| compound | space group | case | functional | remark | result |
|---|---|---|---|---|---|
| gaseous V(vinyl)Cl3 | - | name: trichloro(vinyl)vanadium | binary-encounter-Bethe (BEB) theory on G0W0 levels//ωB97X-D3(BJ) | not checked against measurements | peak total electron-impact ionization cross section 18.8 Å²; electron energy at the peak of the ionization cross section 72 eV |
| transition state of the gas-phase oxidative addition CuCp + CH3OH → CuH(CH3O)Cp | - | singlet PES | ωB97X-D3(BJ) | - | magnitude of the imaginary frequency 715 cm-1; total Hirshfeld charge on the first reactant's atoms 0.27 e |
| bare Ag(111) | - | reaction N2H4 → NHNH2* + H* (dissociative adsorption), 1.15 nm² cell | transition-state theory on r2SCAN+rVV10 | this method missed its lab check on barriers | log10 of the rate constant of crossing the barrier in s⁻¹ (from the adsorbed state, 300 °C) -0.3; log10 of the rate constant of crossing the barrier in s⁻¹ (from the adsorbed state, 400 °C) 1.8 |
| Zn2SnO4 (P4122) containing 7.7×10²⁰ cm⁻³ substitutional Si on Zn sites (3.12% site fraction) | - | periodic array of neutral dopants, site beside 4 O, at the undoped r2SCAN lattice, site symmetry 2 | r2SCAN meta-GGA | not checked against measurements; another form is close in energy, and other methods may prefer it | lattice strain along c if the cell were freed 0.160 %; lattice strain perpendicular to c if the cell were freed 0.127 %; linear lattice strain per dopant density 1.79 Å³; calculated change in the band gap from the dopants' lattice strain alone -0.018 eV |
| H2* → 2H* step on Ir(211) precovered with hexafluoroacetylacetonate (hfac) at 2.2 per nm² | - | 1.82 nm² cell, hfac: hexafluoroacetylacetonate | harmonic transition-state theory on optB88-vdW//rev-vdW-DF2 | the same calculation in rev-vdW-DF2 missed its lab check on clean surfaces' barriers; it may split as it lands; the saddle is mainly another motion than the bond's breaking | log10 of the forward rate constant in s⁻¹ (200 °C) 12.3; log10 of the forward rate constant in s⁻¹ (300 °C) 12.5; log10 of the forward rate constant in s⁻¹ (400 °C) 12.5 |
| a-GaZnO (Ga:Zn = 1:1) | - | O atom (bonded to 1 Ga and 2 Zn at 1.81 to 1.94 Å), pristine, quenched model 8 | r2SCAN meta-GGA | such values missed their lab check; a learned potential made the glass; the sign means little, as η is near 1 | quadrupole coupling C_Q of ¹⁷O 3.69 MHz; field-gradient asymmetry η 0.92 |
| fluorine-terminated m-HfO2(001) with a bridging F density of 7.6 nm⁻² | - | N atom (bonded to 2 C and Hf; one of 2 alike) of intact adsorbed Hf(NMe2)4, areal coverage of 0.95 per square nanometer | r2SCAN on r2SCAN+rVV10 geometries | one of several forms of this termination; the surface is metastable, as it has a lower form | Bader charge of N (ground state) -1.29 e; Bader charge of N (with the core hole, counting its charge) -1.19 e; adsorbate's gain of Bader electrons with the core hole (which overstates the charge transfer) 0.16; range of the initial-state N 1s shifts over the like atoms (highest less lowest) 0.23 eV |
| rhodium monosilicide | Pnma | Ru_Rh defect, rich limits from the elemental reference phases or the onset of spontaneous vacancy formation, neglecting secondary compound phases | r2SCAN meta-GGA | not checked against measurements | solution energy (Rh-rich, Ru from bulk Ru) 0.51 eV; solution energy (Si-rich, Ru from bulk Ru) -1.18 eV |
| amorphous In-Ga-Zn oxide (In:Ga:Zn = 5:1:6) | - | Zn atom (bonded to 3 O; to 4 O without the defect; 3.77 Å from the defect) at interstitial H (charge -1; as a hydroxyl; nearest metals Zn at 2.3 Å, In at 2.5 Å, Ga at 2.8 Å, In at 3.0 Å and Zn at 3.2 Å) | r2SCAN meta-GGA | such values missed their lab check; a learned potential made the glass; it may ionize in a larger cell; metals trap two of the electrons, and in HSE06 such forms are almost never as stable as charge +1; includes a lasting rearrangement of the glass | quadrupole coupling C_Q of ⁶⁷Zn 15.3 MHz; field-gradient asymmetry η 0.41 |
| amorphous In-Ga-Zn oxide (In:Ga:Zn = 2:1:3) | - | O atom (of a hydroxyl; neighbours Ga at 1.87 Å (which has 4 O), In at 2.17 Å (5 O); H at 0.996 Å; 1.0 Å from the defect) at an O vacancy holding two H (charge +2; as one H on metal and a hydroxyl; the missing O was bonded to 1 Ga and 3 Zn; nearest metals Zn at 1.9 Å, Zn at 2.0 Å, Zn at 2.3 Å, Ga at 3.1 Å and Zn at 3.4 Å) | HSE06 on r2SCAN geometries | such values missed their lab check; a learned potential made the glass; the sign means little, as η is near 1 | quadrupole coupling C_Q of ¹⁷O -4.16 MHz; field-gradient asymmetry η 0.93 |
| diamond cubic elemental silicon | Fd-3m | N_Si-Se_Si associate, charge 0, spin 1/2, about C3v symmetry, nucleus: N with 3 Si at 1.83 Å, part of the defect, 4.56 Å from the atom with the most spin | r2SCAN on HSE06 geometries | the cell is far too small for this state; sensitive to the k-mesh; in a test radical the isotropic part was over 25% off the all-electron value | isotropic ¹⁴N hyperfine coupling a 23.5 MHz; axial ¹⁴N hyperfine coupling b (A∥ = a + 2b) 0.50 MHz |
| amorphous-phase In2O3 | - | O atom (bonded to 3 In; to 4 In without the defect; 1.90 Å from the defect) at an O vacancy (charge 0; the missing O was bonded to 3 In; nearest metals In at 1.9 Å, In at 2.0 Å, In at 2.3 Å, In at 2.5 Å and In at 3.4 Å) | LAK on r2SCAN geometries | such values missed their lab check; a learned potential made the glass; it may ionize in a larger cell; includes a lasting rearrangement of the glass | quadrupole coupling C_Q of ¹⁷O 4.51 MHz |
| the reaction Mo((CH3)3CN)2(N(CH3)2)2(g) + 2 SiH2I2(g) → MoSi2(s) + 2 CH3C(CH2)CH3(g) + 2 CH3NCH2(g) + 4 H2(g) + 2 I2(g) + N2(g) | - | - | ωB97M-V with measured sublimation enthalpies and rev-vdW-DF2's formation energy of the solid | this method missed its lab check | reaction enthalpy at 298 K 2.88 eV |
| diamond-cubic germanium | Fd-3m | Ga_Ge-O_i associate, at the measured lattice, charge -1, C1 but nearly Cs symmetry, atom: the defect's O, with 2 Ge as neighbours | r2SCAN meta-GGA | - | bond angle Ge-O-Ge 131 degrees |
| hafnium orthosilicate | I41/amd | P_Si-H_i associate, charge -1, spin 1/2, about C1 symmetry, nucleus: H with 1 P at 1.40 Å, part of the defect, 1.4 Å from the atom with the most spin | HSE06 hybrid DFT | this charge is never the stable one | principal ¹H hyperfine value (smallest in size) 87.3 MHz; principal ¹H hyperfine value (middle in size) 88.4 MHz; principal ¹H hyperfine value (largest in size) 109 MHz |
| V3Si in amorphous form | - | liquid-quenched, initial magnetic moments all aligned | DFT (PBEsol) | a learned potential made the glass | mean size of an atom's magnetic moment 0.00 μB; largest size of an atom's magnetic moment 0.00 μB |
| rhombohedral lanthanum aluminum oxide | - | Mg_Al-Sr_La associate, lowest-energy configuration for each charge state | r2SCAN meta-GGA | rough, as the host's stress is far from linear; the pair may not be bound; one charge would lose its carrier to a band; not checked against measurements | pressure coefficient of the transition level's height above the valence band (0/-2) -12 meV/GPa; pressure coefficient of the transition level's depth below the conduction band (0/-2) 6 meV/GPa |
| perovskite KNbO3 | - | (110) film at -2% biaxial strain, space group Amm2, pseudocubic axes a ≤ b, single domain at 0 K and fixed strain | DFT (PBEsol) | the same calculation in r2SCAN+rVV10 missed its lab check; the cell is polar, so this may be a frozen ferroelectric's response; r2SCAN+rVV10 missed a lab check of how strain shifts anatase's soft mode | polarization induced by 1 MV/cm (normal to the film, in the softer sense) 2.57 μC/cm²; energy density stored at 1 MV/cm (normal to the film, in the softer sense) 1.32 J/cm³ |
| gaseous OsOF3 | - | name: trifluorooxoosmium | binary-encounter-Bethe (BEB) theory on G0W0 levels//ωB97X-D3(BJ) | not checked against measurements | electron-impact ionization rate coefficient (Maxwellian electrons, kT = 2 eV) 6.3e-17 m³/s; electron-impact ionization rate coefficient (Maxwellian electrons, kT = 3 eV) 7.4e-16 m³/s; electron-impact ionization rate coefficient (Maxwellian electrons, kT = 5 eV) 6.7e-15 m³/s; electron-impact ionization rate coefficient (Maxwellian electrons, kT = 10 eV) 4.6e-14 m³/s |
| amorphous In-Zn oxide (In:Zn = 1:3) | - | O atom (neighbours Zn at 2.06 Å (which has 3 O), In at 2.12 Å (5 O), In at 2.17 Å (5 O), In at 2.33 Å (6 O); 2.72 Å from the defect) at an O vacancy (charge 0; the missing O was bonded to 1 In and 3 Zn; nearest metals Zn at 1.6 Å, Zn at 1.8 Å, Zn at 1.8 Å, In at 2.6 Å and Zn at 3.1 Å) | r2SCAN with half a core hole | such values missed their lab check; a learned potential made the glass | shift of the onset of the O K-edge absorption (relative to the same atom without the defect) -0.41 eV; shift of the centroid of the O K-edge absorption (relative to the same atom without the defect) -0.12 eV |
| amorphous In-Ga oxide (In:Ga = 1:2) | - | O atom (bonded to 1 In and 3 Ga; 3.64 Å from the defect) at an O vacancy (charge +2; the missing O was bonded to 2 Ga; nearest metals Ga at 2.2 Å, Ga at 2.7 Å, Ga at 2.9 Å, In at 3.4 Å and In at 3.5 Å) | LAK on r2SCAN geometries | such values missed their lab check; a learned potential made the glass | quadrupole coupling C_Q of ¹⁷O -4.14 MHz |
| neutral Ge–O bond hydrolysis in Ge(OGeH3)2(OH)–OGeH3 (GeO2 cluster model) in water | - | in neat water with 3 additional explicit waters, associative route | ωB97M-V/SMD//B3LYP-D4 | this method missed its lab check | Gibbs energy barrier at 25 °C (largest rise from the reactants or any minimum reached first) 67.6 kJ/mol; log10 of the Eyring rate per bond in s⁻¹ (25 °C, in pure water) 1.0 |
| dinickel silicide | Pnma | isolated [010] nanowire with a diameter of 1.05 nm, made, 30-atom Ni20Si10 repeat unit | PBEsol on rescaled r2SCAN geometries | not checked against measurements | excess energy over the bulk crystal (0 K) 0.633 eV/atom; excess energy per nominal surface area (0 K) 2.50 J/m² |
| α-beryllia | - | Ni_i defect, minimum-energy geometry along the jump path | DFT (PBEsol) | a rival form or path lies close; not checked against measurements | relaxation volume (charge 0) 16.9 Å³ |
| alpha-quartz SiO2 | P3221 | Hf on Si's site next to Sn on Si's site, charge +1, spin 1/2, about C1 symmetry, nucleus: Si with 4 O at 1.59 to 1.63 Å, 3.71 Å from the atom with the most spin, mean of 2 alike | DD-PBE0 on HSE06 geometries | - | net spin on the atom (in its Voronoi cell) 0.000 electrons |
| reaction Co(Me-amd)2* → Co(CH3NC(CH3)NCH2)(Me-amd)* + H* on Co/Si-terminated CoSi(100) precovered with 2.6 N(CH3)2 per nm² | - | 1.56 nm² cell, Me-amd: N,N'-dimethylacetamidinate | RPBE//rev-vdW-DF2 | the clean surface was searched harder than the layer; it binds differently on the clean surface | energy of the transition state less that on the clean surface, both relative to the gas 3.51 eV |
| a-InGaO (In:Ga = 1:5) | - | O atom (bonded to 2 In and 1 Ga; 3.09 Å from the defect) at interstitial H (charge -1; as a hydroxyl; nearest metals Ga at 2.5 Å, In at 2.7 Å, Ga at 2.7 Å, Ga at 2.9 Å and Ga at 2.9 Å) | LAK on r2SCAN geometries | such values missed their lab check; a learned potential made the glass; metals trap two of the electrons, and in HSE06 such forms are almost never as stable as charge +1 | quadrupole coupling C_Q of ¹⁷O 5.55 MHz |
| cleavage of the Ti–O bond by aqueous F⁻ in the TiF3-OTi(OH)3 cluster model of TiO2 | - | 3 additional explicit waters, etchant concentration 1 mol/L, via initial coordination of the entering group to the metal | r2SCAN-D4/SMD//B3LYP-D4 | this method missed its lab check; the metal has fewer neighbors than in many solids, so may react far more easily than its film; the metal may hold too few waters; ωB97M-V's barriers on metals are below measured ones; forms with a further bridge, which can be much lower, were left out | log10 of the Eyring rate per bond in s⁻¹ (25 °C, 1 mol/L of etchant) 4.2 |
| bare Al(111) | - | band of the Al-F stretch of F bonded to two Al (one mode per cell) at the reacting site after the step MoF6 → MoF5* + F*, 1.1 nm² cell | r2SCAN+rVV10 | not checked against measurements; the product may have lower forms | infrared intensity (per cell, field normal to the surface) 1.1 km/mol |
| elementary step Zr(CH3CH(CH2)CH3)Cl3* → ZrCl3* + CH3CH(CH2)CH3* on Al-terminated D0_23 ZrAl3(110) | - | - | r2SCAN+rVV10//rev-vdW-DF2 | the same calculation in rev-vdW-DF2 missed its lab check | activation barrier from the adsorbed reactant 0.61 eV |
| wurtzite-type Al0.67Sc0.33N(0001) capacitor with Rh-terminated RhAl(001) electrodes at zero bias | - | 8 cation planes thick, ordered alloy with zigzag chains of the rarer cation, CsCl-type RhAl strained to fit the film, abrupt single-domain model, polarized from bottom to top, with one N moved from the film's outermost layer into the electrode at the bottom interface, one per 83 Å², neutral cell, planes counted from the interface that the polarization points away from | r2SCAN+rVV10 | not checked against measurements; the electrode is strained by up to 5.3% | mean cation Bader charge in cation plane 1 2.15 e; mean cation Bader charge in cation plane 2 2.23 e; mean cation Bader charge in cation plane 3 2.23 e; mean cation Bader charge in cation plane 4 2.22 e; mean cation Bader charge in cation plane 5 2.23 e; mean cation Bader charge in cation plane 6 2.22 e |
| Zn_Hf near the a-HfO2/a-InGa3Zn2O8 interface | - | site in the amorphous HfO2 film, 5.6 Å off interface 2, CN = 7 (O) | r2SCAN meta-GGA | one site in one model; a metastable level in HSE06; the glass itself may hold the carrier; involves a charge at which the stack's own anions bond to each other; not converged with the cell's size; the same calculation in HSE06 missed its lab check | transition level above valence band of amorphous InGa3Zn2O8 (+2/+1) 0.13 eV |